Computed values

crystal, symmetry, case, method, remark, result
Ge2PbSi, #25, "phosphorus on the silicon site (PSi), doped with 25% phosphorus", DFT (PBE), -, D(E) averaged from about 0.4 eV below to about 0.4 eV above E_F 0.179 states/eV per atom
SnSiGe2S4Se4, Pm, -, DFT-LDA, -, D(E) averaged from about 0.4 eV below to about 0.4 eV above E_F 0.177 states/eV per atom
MoO8TiW2, #8, "nitrogen on the oxygen site (NO) (site 6 of 8), doped with 6.25% nitrogen", r2SCAN meta-GGA, -, D(E) averaged from about 0.4 eV below to about 0.4 eV above E_F 0.202 states/eV per atom
ordered Si0.5Sn0.5, #160, "bismuth on the tin site (BiSn) (site 4 of 5), doped with 5% bismuth", DFT (PBE), doubtful, D(E) averaged from about 0.4 eV below to about 0.4 eV above E_F 0.154 states/eV per atom
iron palladium, #194, "neutral iron vacancy (VFe), calculated in a cell of 36 atoms", r2SCAN meta-GGA, -, D(E) averaged from about 0.4 eV below to about 0.4 eV above E_F 0.840 states/eV per atom; degree of spin polarisation around E_F -67.24 %; total magnetic moment per cell 58.77 μ_B; max. atomic spin moment m_s 3.181 μ_B
tungsten digermanide, #139, "tantalum on the tungsten site (TaW), doped with 11.1% tantalum", WC, -, D(E) averaged from about 0.4 eV below to about 0.4 eV above E_F 0.311 states/eV per atom
CuPt, #156, -, r2SCAN meta-GGA, -, D(E) averaged from about 0.4 eV below to about 0.4 eV above E_F 0.546 states/eV per atom
fcc copper, -, -, rVV10, -, D(E) averaged from about 0.4 eV below to about 0.4 eV above E_F 0.283 states/eV per atom
CSi3, #6, "neutral oxygen in an interstitial position (O_i), calculated in a cell of 24 atoms", GFN1-xTB (tight binding), -, D(E) averaged from about 0.4 eV below to about 0.4 eV above E_F 0.171 states/eV per atom
ScSiZn, #187, "titanium on the scandium site (TiSc), doped with 8.33% titanium", r2SCAN+D3(BJ)-ATM, -, D(E) averaged from about 0.4 eV below to about 0.4 eV above E_F 0.382 states/eV per atom
C54 titanium digermanide, #70, "tantalum on the titanium site (TaTi), doped with 25% tantalum", rVV10, -, D(E) averaged from about 0.4 eV below to about 0.4 eV above E_F 0.340 states/eV per atom
C7Ta5Zr2, #12, "neutral zirconium on the tantalum site (ZrTa) (site 3 of 3), calculated in a cell of 28 atoms", DFT (PBEsol), -, D(E) averaged from about 0.4 eV below to about 0.4 eV above E_F 0.287 states/eV per atom
LaLuRh6B4, P6/mmm, "neutral B vacancy (site 2 of 2), 36-atom cell", r2SCAN meta-GGA, -, D(E) averaged from about 0.4 eV below to about 0.4 eV above E_F 0.367 states/eV per atom
Al4C5Hf2, #12, -, r2SCAN meta-GGA, -, D(E) averaged from about 0.4 eV below to about 0.4 eV above E_F 0.131 states/eV per atom
AlNi2Ti, #225, "neutral titanium vacancy (VTi), calculated in a cell of 32 atoms", DFT (PBEsol), -, D(E) averaged from about 0.4 eV below to about 0.4 eV above E_F 0.770 states/eV per atom
Ge4MoNb, #26, -, DFT-LDA, -, D(E) averaged from about 0.4 eV below to about 0.4 eV above E_F 0.374 states/eV per atom
B6Co21Mn2, #225, "neutral manganese self-interstitial (Mn_i), calculated in a cell of 29 atoms", DFT (PBEsol), -, D(E) averaged from about 0.4 eV below to about 0.4 eV above E_F 1.033 states/eV per atom; degree of spin polarisation around E_F -30.92 %; max. atomic spin moment m_s 2.402 μ_B
AsHg2I, #160, -, DFT (PBE), -, D(E) averaged from about 0.4 eV below to about 0.4 eV above E_F 0.104 states/eV per atom
InSn, #123, -, r2SCAN meta-GGA, -, D(E) averaged from about 0.4 eV below to about 0.4 eV above E_F 0.520 states/eV per atom
MoTaW, #156, -, DFT (PBEsol), -, D(E) averaged from about 0.4 eV below to about 0.4 eV above E_F 0.496 states/eV per atom
rock-salt gallium monotelluride, #225, -, revPBE, -, D(E) averaged from about 0.4 eV below to about 0.4 eV above E_F 0.371 states/eV per atom
CInMgZr, #187, "oxygen on the carbon site (OC), 1/8 substitution", DFT (PBEsol), -, D(E) averaged from about 0.4 eV below to about 0.4 eV above E_F 0.297 states/eV per atom
covellite copper(II) sulphide, -, "neutral copper vacancy (VCu) (3-fold site), calculated in a cell of 36 atoms", DFT (PBE), -, D(E) averaged from about 0.4 eV below to about 0.4 eV above E_F 0.393 states/eV per atom
Cu3Au-type Ag3Au, -, -, r2SCAN meta-GGA, -, D(E) averaged from about 0.4 eV below to about 0.4 eV above E_F 0.254 states/eV per atom